{"formula": "CuRhSnS4", "sg": "P4122, #91", "case": "elements: metals", "xc": "DFT-HSE06", "energy cost of the most favourable interchange of two atoms of different species [eV]": 0.40}
{"formula": "Zn2SiSe4", "sg": "I-4, #82", "case": "elements: metals", "xc": "r2SCAN+rVV10", "energy cost of the most favourable interchange of two atoms of different species [eV]": 1.32}
{"formula": "GeTe2", "sg": "P-3m1", "case": "elements: metals", "xc": "r2SCAN+rVV10", "energy cost of the most favourable interchange of two atoms of different species [eV]": 0.31}
{"formula": "chalcopyrite BeGeAs2", "xc": "DFT-r2SCAN", "energy cost of the most favourable interchange of two atoms of different species [eV]": 0.84}
{"formula": "CuHg2BS4", "sg": "I-4, #82", "xc": "DFT-r2SCAN", "energy cost of the most favourable interchange of two atoms of different species [eV]": 0.37}
{"formula": "Sc7Ag2Te2", "sg": "Imm2, #44", "case": "elements: metals", "xc": "r2SCAN+rVV10", "energy cost of the most favourable interchange of two atoms of different species [eV]": 1.10}
{"formula": "AgIn3As2Se2", "sg": "P-4m2, #115", "xc": "r2SCAN+rVV10", "energy cost of the most favourable interchange of two atoms of different species [eV]": 0.57}
{"formula": "Tb2SnTe", "sg": "I41/amd, #141", "xc": "DFT-r2SCAN", "energy cost of the most favourable interchange of two atoms of different species [eV]": 0.29}
{"formula": "ordered Mg0.2Hg0.4Cd0.4Te", "sg": "I-4m2, #119", "xc": "r2SCAN+rVV10", "energy cost of the most favourable interchange of two atoms of different species [eV]": 0.02}
{"formula": "ordered MnCoGe0.5Si0.5", "sg": "Pmc21, #26", "xc": "DFT-r2SCAN", "energy cost of the most favourable interchange of two atoms of different species [eV]": 0.03}
{"formula": "MnIr4", "sg": "I4/m", "xc": "DFT-r2SCAN", "energy cost of the most favourable interchange of two atoms of different species [eV]": 0.32}
{"formula": "Zr6Cu7Zn16", "sg": "Fm-3m, #225", "xc": "DFT-r2SCAN", "energy cost of the most favourable interchange of two atoms of different species [eV]": 0.11}
{"formula": "L12 ScAl3", "sg": "Pm-3m", "case": "elements: metals", "xc": "DFT-r2SCAN", "energy cost of the most favourable interchange of two atoms of different species [eV]": 3.08}
{"formula": "ordered ZnTe0.5S0.5", "sg": "Cm, #8", "xc": "r2SCAN+rVV10", "energy cost of the most favourable interchange of two atoms of different species [eV]": 4.52}
{"formula": "beta-SrSi2", "sg": "I41/amd, #141", "xc": "DFT-r2SCAN", "energy cost of the most favourable interchange of two atoms of different species [eV]": 3.93}
{"formula": "Nb3GaN", "sg": "Cmcm, #63", "xc": "DFT-r2SCAN", "energy cost of the most favourable interchange of two atoms of different species [eV]": 4.34}